## an SnS-type monolayer of GeS, at -4% biaxial strain, uniform polarization reversal at fixed lattice
DFT (LDA) results
remark: not checked against measurements
polarization switching barrier: 24.25 meV per 4-atom cell

## 2D GeSe (monolayer, SnS prototype), biaxial strain ε = +1%, uniform polarization switching, fixed cell
HSE06 on r2SCAN+rVV10 geometries results
remark: not checked against measurements; not at this method's own saddle
polarization switching barrier: 390.04 meV per 4-atom cell

## 2D SnSe (monolayer, SnS prototype), biaxial strain ε = +2%, uniform polarization switching, fixed cell
RPA@PBEsol on r2SCAN+rVV10 geometries results
remark: not checked against measurements; not at this method's own saddle
polarization switching barrier: 89.24 meV per 4-atom cell

## 2D SnS (monolayer, SnS prototype), biaxial strain ε = +2%, uniform polarization switching, fixed cell
DFT-PBEsol results
remark: not checked against measurements
polarization switching barrier: 6.96 meV per 4-atom cell